DFT results

HSE06 gives a F-on-Se substitution (F<sub>Se</sub>) in zincblende ZnSe (remark: the host's gap may be too narrow; this method missed its lab check) a (−/+) level relative to the valence band maximum of 2.09 eV and a (−/+) level's depth below the conduction band minimum of 0.33 eV. HSE06 predicts that an Ir-on-Ga substitution (Ir<sub>Ga</sub>) in rhombohedral GaInZnO<sub>4</sub> [R3m, no. 160] (remark: spin-orbit coupling matters here, and is left out; less sure for a partly filled d or f shell; a charge may not be stable; the carriers may be the host's own; the host's gap may be too narrow) has a (2+/3+) level relative to the valence band maximum of 0.03 eV and a (2+/3+) level's depth below the conduction band minimum of 3.01 eV. HSE06 gives a Zn-on-Si substitution (Zn<sub>Si</sub>) in 4H-SiC (energetically preferred configuration in each charge state) (remark: not checked against measurements) a (2−/−) level relative to the valence band maximum of 1.32 eV, a pressure coefficient of the (-1/-2) charge transition level with respect to the valence band edge of 2 meV/GPa and a pressure coefficient of E<sub>C</sub> − ε(-1/-2) of 0 meV/GPa. HSE06 predicts that single Ni adatom on a freestanding 1T-ZrS<sub>2</sub> monolayer (remark: depends on the cell's size; such values missed their lab check) has a (−/0) level relative to the valence band maximum of 2.12 eV, a (−/0) level's depth below the conduction band minimum of -0.07 eV, a (0/-1) charge transition level relative to the vacuum level of -4.99 eV, a (2−/−) level relative to the valence band maximum of 2.49 eV, a (2−/−) level's depth below the conduction band minimum of -0.44 eV and a (-1/-2) charge transition level relative to the vacuum level of -4.62 eV. r2SCAN with HSE06 band edges gives a C-on-O substitution (C<sub>O</sub>) in normal spinel Al<sub>2</sub>MgO<sub>4</sub> (remark: the host's gap may be too narrow) a (0/+) level relative to the valence band maximum of 3.09 eV, a (0/+) level's depth below the conduction band minimum of 4.10 eV, a (−/0) level relative to the valence band maximum of 4.20 eV, a (−/0) level's depth below the conduction band minimum of 2.98 eV, a (2−/−) level relative to the valence band maximum of 5.43 eV and a (2−/−) level's depth below the conduction band minimum of 1.75 eV. r2SCAN+rVV10 + SOC gives Te-site F in free-standing 2H-WTe<sub>2</sub> single layer (remark: such values missed their lab check) a (0/+) level relative to the valence band maximum of 0.22 eV, a (0/+) level's depth below the conduction band minimum of 0.63 eV, a (+1/0) charge transition level relative to the vacuum level of -4.37 eV, a (−/0) level relative to the valence band maximum of 0.79 eV, a (−/0) level's depth below the conduction band minimum of 0.07 eV and a (0/-1) charge transition level relative to the vacuum level of -3.80 eV. r2SCAN+rVV10 predicts that Nb on W's site in free-standing monolayer WSe2 (2H) under 2% biaxial tension (remark: depends on the cell's size; such values missed their lab check) has a (0/+) level relative to the valence band maximum of -0.25 eV, a (0/+) level's depth below the conduction band minimum of 1.71 eV and a (+1/0) charge transition level relative to the vacuum level of -5.69 eV. HSE06 predicts that interstitial H in GeSi3 [P-4m2] (an ordered alloy) (remark: a lower state may be missing; this method missed its lab check) has a (−/+) level relative to the valence band maximum of 0.58 eV and a (−/+) level's depth below the conduction band minimum of 0.35 eV. Experiment gives GaAs (F-43m) a defect level above the valence band of 0.6 eV (for Ti, donor, Ti3+/Ti4+, Ga site, capacitance spectroscopy), a defect level below the conduction band of 1 eV (for Ti, donor, substitutional, DLTS and capacitance transient) and a defect level above the valence band of 1.29 eV (for Ti, acceptor (-/0), substitutional on cation site). r2SCAN with HSE06 band edges predicts that Ti on Ga's site in zinc-blende GaAs [F-43m] (remark: spin-orbit coupling matters here, and is left out; less sure for a partly filled d or f shell; this method missed its lab check) has a (0/+) level relative to the valence band maximum of 0.56 eV, a (0/+) level's depth below the conduction band minimum of 0.80 eV, a (−/0) level relative to the valence band maximum of 1.18 eV and a (−/0) level's depth below the conduction band minimum of 0.17 eV. G0W0 from r2SCAN + r2SCAN relaxation energies predicts that P at an interstitial site (P<sub>i</sub>) in cubic Y<sub>2</sub>O<sub>3</sub> (remark: a lower state may be missing; the host's gap may be too narrow; not converged with the cell's size; not checked against measurements) has a (−/+) level relative to the valence band maximum of 4.00 eV and a (3−/−) level relative to the valence band maximum of 4.48 eV. HSE06 predicts that the vacancy-As pair (Vac<sub>Ge</sub>–As<sub>Ge</sub>) in rutile GeO<sub>2</sub> [P4<sub>2</sub>/mnm, no. 136] (energetically preferred configuration in each charge state) (remark: not checked against measurements) has a (3−/2−) level relative to the valence band maximum of 1.76 eV, a pressure coefficient of the (-2/-3) charge transition level with respect to the valence band edge of 9 meV/GPa and a pressure coefficient of E<sub>C</sub> − ε(-2/-3) of 43 meV/GPa. r2SCAN with HSE06 band edges predicts that a C-on-O substitution (C<sub>O</sub>) in tetragonal TiPbO<sub>3</sub> [P4mm, no. 99] (at the 2c position, 2 × Ti at ⟨d⟩ = 1.97 Å) (remark: the host's gap is unsure) has a (2−/4+) level relative to the valence band maximum of 1.72 eV and a (2−/4+) level's depth below the conduction band minimum of 1.33 eV. HSE06 gives a C-on-O substitution (C<sub>O</sub>) in rhombohedral YOF (remark: the host's gap may be too narrow) a (2−/−) level relative to the valence band maximum of 4.27 eV and a (2−/−) level's depth below the conduction band minimum of 2.36 eV. dielectric-dependent range-separated hybrid r2SCAN gives substitutional defect B_Sn in an unsupported 1T-SnS<sub>2</sub> sheet one monolayer thick (remark: the same atoms are lower as another defect; such values missed their lab check) a (+/2+) level relative to the valence band maximum of 0.73 eV, a (+/2+) level's depth below the conduction band minimum of 2.86 eV and a (+2/+1) charge transition level relative to the vacuum level of -7.30 eV. DD-r2SCAN predicts that Ga on Si's site next to interstitial C in diamond cubic Si [Fd-3m] (net spin 1 μB at charge 0 and 0 μB at charge -1, in a metastable form at charge 0) has a (−/0) level relative to the valence band maximum of 0.67 eV and a (−/0) level's depth below the conduction band minimum of 0.48 eV. DD-r2SCAN gives an As-on-O substitution (As<sub>O</sub>) in low quartz (SiO<sub>2</sub>) (μ<sub>tot</sub>(q = 0) = 1 μB, μ<sub>tot</sub>(q = -1) = 0 μB) (remark: a lower state was found) a (−/0) level relative to the valence band maximum of 6.95 eV and a (−/0) level's depth below the conduction band minimum of 3.63 eV. r2SCAN predicts that the H-B pair (H<sub>i</sub>–B<sub>Mg</sub>) in cubic MgO [Fm-3m, no. 225] (energetically preferred configuration in each charge state) (remark: not checked against measurements) has a (0/2+) level relative to the valence band maximum of 2.47 eV, a pressure coefficient of the (+2/0) charge transition level with respect to the valence band edge of -8 meV/GPa and a pressure coefficient of E<sub>C</sub> − ε(+2/0) of 69 meV/GPa. DD-RSH-CAM gives a Ge-on-Zr substitution (Ge<sub>Zr</sub>) in monoclinic ordered Hf<sub>0.5</sub>Zr<sub>0.5</sub>O<sub>2</sub> [P2<sub>1</sub>, no. 4] (atomically ordered alloy) (remark: the carriers may be the host's own; a charge may not be stable) a (0/2+) level relative to the valence band maximum of 1.67 eV and a (0/2+) level's depth below the conduction band minimum of 5.08 eV. r2SCAN+rVV10 with HSE06 band edges gives Co at an interstitial site (Co<sub>i</sub>) in cubic AlSb [F-43m, no. 216] (remark: a lower state may be missing; spin-orbit coupling matters here, and is left out; less sure for a partly filled d or f shell) a (0/+) level relative to the valence band maximum of 1.21 eV and a (0/+) level's depth below the conduction band minimum of 0.55 eV. HSE06 predicts that C at an interstitial site (C<sub>i</sub>) in β-Ga<sub>2</sub>O<sub>3</sub> [C2/m, no. 12] (energetically preferred configuration in each charge state) (remark: not checked against measurements) has a (2+/4+) level relative to the valence band maximum of 2.29 eV, a pressure coefficient of the (+4/+2) charge transition level with respect to the valence band edge of -9 meV/GPa and a pressure coefficient of E<sub>C</sub> − ε(+4/+2) of 55 meV/GPa. HSE06 predicts that Fe at an interstitial site (Fe<sub>i</sub>) in tetragonal HfO<sub>2</sub> [P4<sub>2</sub>/nmc, no. 137] (remark: a lower state may be missing; less sure for a partly filled d or f shell; the host's gap may be too narrow; this method missed its lab check) has a (2+/3+) level relative to the valence band maximum of 2.59 eV, a (2+/3+) level's depth below the conduction band minimum of 3.73 eV, a (+/2+) level relative to the valence band maximum of 3.52 eV, a (+/2+) level's depth below the conduction band minimum of 2.80 eV, a (0/+) level relative to the valence band maximum of 5.47 eV and a (0/+) level's depth below the conduction band minimum of 0.84 eV. DD-r2SCAN predicts that As on N's site in β-Si3N4 [P63/m] (on the N site with 3 Si neighbours at a mean 1.74 Å, net spin 1 μB at charge -1 and 0 μB at charge -2, in a metastable form at charge -1) (remark: one charge is never the lowest (negative U)) has a (2−/−) level relative to the valence band maximum of 4.28 eV and a (2−/−) level's depth below the conduction band minimum of 2.67 eV. HSE06 gives Al at an interstitial site (Al<sub>i</sub>) in orthorhombic ZrO<sub>2</sub> [Pca2<sub>1</sub>, no. 29] (remark: a lower state may be missing; the host's gap may be too narrow; this method missed its lab check) a (+/3+) level relative to the valence band maximum of 4.58 eV and a (+/3+) level's depth below the conduction band minimum of 0.95 eV. dielectric-dependent range-separated hybrid r2SCAN gives Ta-for-W substitution in a suspended 2H Janus WSSe monolayer (remark: depends on the cell's size; a charge is only barely stable; such values missed their lab check) a (0/+) level relative to the valence band maximum of 0.10 eV, a (0/+) level's depth below the conduction band minimum of 2.67 eV and a (+1/0) charge transition level relative to the vacuum level of -6.02 eV. HSE06 gives Cu_Ga in free-standing monolayer GaS (remark: a charge is only barely stable; such values missed their lab check) a (0/+) level relative to the valence band maximum of 0.04 eV, a (0/+) level's depth below the conduction band minimum of 3.20 eV and a (+1/0) charge transition level relative to the vacuum level of -6.74 eV. r2SCAN+rVV10 with HSE06 band edges gives F at an interstitial site (F<sub>i</sub>) in monoclinic As<sub>2</sub>Se<sub>3</sub> [C2/m, no. 12] (remark: a lower state may be missing; this method missed its lab check) a (−/+) level relative to the valence band maximum of 0.39 eV and a (−/+) level's depth below the conduction band minimum of 0.67 eV. HSE06 gives Re at the Sn position in alpha-SnO [P4/nmm, tetragonal] (remark: an unsure finite-size correction; spin-orbit coupling matters here, and is left out; less sure for a partly filled d or f shell; a charge may not be stable; this method missed its lab check) a (0/+) level relative to the valence band maximum of 0.09 eV and a (0/+) level's depth below the conduction band minimum of 0.25 eV. HSE06 predicts that a Zn-on-Al substitution (Zn<sub>Al</sub>) in cubic AlAs (remark: may be too deep; not checked against measurements) has a (−/0) level relative to the valence band maximum of 0.32 eV and a (−/0) level's depth below the conduction band minimum of 1.76 eV. DD-r2SCAN predicts that the H-vacancy pair (H<sub>i</sub>–Vac<sub>In</sub>) in CuAu-I ordered In<sub>0.5</sub>Ga<sub>0.5</sub>As [P-4m2, no. 115] (alloy with ordered site occupancies, energetically preferred defect structure taken separately for each charge) (remark: not checked against measurements) has a (−/0) level relative to the valence band maximum of 0.05 eV, a pressure coefficient of the (0/-1) charge transition level with respect to the valence band edge of 7 meV/GPa and a pressure coefficient of E<sub>C</sub> − ε(0/-1) of 92 meV/GPa. HISS predicts that a Se-on-O substitution (Se<sub>O</sub>) in alpha-Al<sub>2</sub>O<sub>3</sub> [R-3c, no. 167] (μ<sub>tot</sub>(q = +6) = 0 μB, μ<sub>tot</sub>(q = +5) = 1 μB) (remark: it has rearranged away from the named sites; an unsure charge correction; this method missed its lab check) has a (5+/6+) level relative to the valence band maximum of 0.64 eV and a (5+/6+) level's depth below the conduction band minimum of 8.80 eV. r2SCAN+rVV10 with HSE06 band edges gives a Ru-on-Mo substitution (Ru<sub>Mo</sub>) in 2H-MoSe<sub>2</sub> (remark: less sure for a partly filled d or f shell) a (0/+) level relative to the valence band maximum of 0.62 eV, a (0/+) level's depth below the conduction band minimum of 0.78 eV, a (−/0) level relative to the valence band maximum of 1.21 eV and a (−/0) level's depth below the conduction band minimum of 0.19 eV. HSE06 gives Ru on a lattice site (Ru<sub>Ge</sub>) in diamond-cubic Ge [Fd-3m, no. 227] (remark: an unsure finite-size correction; spin-orbit coupling matters here, and is left out; less sure for a partly filled d or f shell; this method missed its lab check) a (−/0) level relative to the valence band maximum of 0.57 eV and a (−/0) level's depth below the conduction band minimum of 0.19 eV.